the (211) V$_2$W surface [I4/mmm] was studied in r2SCAN meta-GGA, where its work function equals 4.1 eV.
Within r2SCAN meta-GGA, the (001) Ni$_2$Pt$_3$ surface [P-1] is found to have an adsorption energy of whole CH4 in r2SCAN of -0.08 eV.
Within r2SCAN+rVV10, Nb18Sb11Te31 [P3m1] is found to have a bulk modulus of 74 GPa.
Within r2SCAN meta-GGA, Cu$_8$Lu$_7$NiPt$_{16}$ [I4/mmm] is found to have a density of 16.21 g/cm³, a cohesive energy of 5.74 eV/atom and a states at Fermi level of 0.20 per eV per atom.
the (101) Ag$_2$KS$_4$Sb surface [I-42m] was studied in r2SCAN+rVV10, where its surface energy equals 0.3 J/m².
Within r2SCAN meta-GGA, As$_3$In$_4$RbTe$_2$ [P-4m2] is found to have a magnetic moment of 0.0 μB per atom.
Within r2SCAN+rVV10, As$_7$BiGa$_8$ [F-43m] is found to have a bulk modulus of 69 GPa.
Within r2SCAN meta-GGA, CaF$_2$KNSr [R3m] is found to have a volume of 19 Å³ per atom.
S$_4$SiZn$_2$ [I-4] was studied in HSE06 hybrid DFT, where its calculated least direct gap equals 4.01 eV.
Li3VO4 [Pmn21] was studied in r2SCAN+rVV10, where its density equals 2.73 g/cm³, its energy above competing phases equals -147 meV/atom and its cohesive energy equals 5.22 eV/atom.
Within r2SCAN meta-GGA, TlZnRhSe3 [R3m] is found to have a calculated band gap of 0.6 eV.
the (0001) InSe$_6$Ta$_2$W surface [P-6] was studied in r2SCAN meta-GGA (remark: on (0001), next to In), where its energy of H2's fragments side by side in r2SCAN equals 0.96 eV.
The (10-10) surface of ZrTiN2 [P63/mmc] was studied in r2SCAN meta-GGA, where its surface energy equals 2.1 J/m².
La$_2$NS [R-3m] was studied in r2SCAN meta-GGA, where its shear modulus equals 52 GPa and its Young's modulus equals 133 GPa.
LaPaO4 [Fd-3m] was studied in r2SCAN meta-GGA, where its density equals 8.50 g/cm³, its energy above competing phases equals 22 meV/atom and its cohesive energy equals 7.58 eV/atom.
Within r2SCAN+rVV10, CuHf$_2$Pb [P4/nmm] is found to have a formation energy of 0.0 eV per atom.
O$_2$SrZn [Pnma] was studied in r2SCAN meta-GGA, where its formation energy equals -2.3 eV per atom.
Th3Os2Ir2Si4 [Immm] was studied in r2SCAN meta-GGA, where its bulk modulus equals 175 GPa.
Within r2SCAN meta-GGA, Ge$_3$Li$_2$O$_{13}$Te$_2$ [P-3] is found to have a volume of 11 Å³ per atom.
Within r2SCAN meta-GGA, CuNi$_3$O$_5$ [Cm] (remark: the magnetic order is undecided) is found to have a largest atomic moment of 1.51 μB and a magnetisation of 0.04 T.
Within r2SCAN+rVV10, As$_6$GdS$_{35}$Sb$_{17}$Te [P1] is found to have a shear modulus of 16 GPa and a Young's modulus of 40 GPa.
Within r2SCANh, Be$_3$Cd$_{16}$S$_{20}$Sn [I-4] is found to have a calculated band gap of 1.3 eV.
aragonite CCaO$_3$ [Pnma] was studied in r2SCAN meta-GGA, where its calculated band gap equals 4.9 eV.
Within r2SCAN meta-GGA, Pt$_2$SbTe [P-6m2] is found to have a bulk modulus of 132 GPa.
Within r2SCAN+rVV10, the (010) AgCs$_2$F$_3$H$_2$I$_2$ surface [C2] is found to have a surface energy of 0.3 J/m².
Within r2SCAN meta-GGA, CGeTa$_2$ [P6$_3$/mmc] is found to have a shear modulus of 114 GPa and a Young's modulus of 293 GPa.
InAlCl₄ [#14] was studied in derived from HSE06, and from the study of self-trapping (r2SCAN, with the carrier's self-interaction removed), with any spin-orbit correction, where its calculated band gap, with any spin-orbit shift, less the depth of the self-trapped hole's level equals 2.08 eV.
Within r2SCAN meta-GGA, FeGa [P6/mmm] is found to have a largest atomic moment of 2.38 μB, a magnetisation of 0.00 T, a size of the spin polarisation at Fermi level of 0.00 % and a lead of parallel spins over the best other order of -35 meV per magnetic atom.
CdFHO [P2$_1$2$_1$2$_1$] was studied in r2SCAN meta-GGA, where its magnetic moment equals 0.0 μB per atom.
Within r2SCAN+rVV10, CuK$_2$Ni$_4$Sn$_3$ [I4/mmm] is found to have a calculated band gap of 0.0 eV.
Within revTPSS, B$_2$CoGeMn$_4$ [I4/mcm] is found to have a volume of 10 Å³ per atom.
the (100) CeO$_{48}$Sn$_{16}$TcZr$_6$ surface [C2/m] was studied in r2SCAN meta-GGA, where its surface energy equals 2.9 J/m².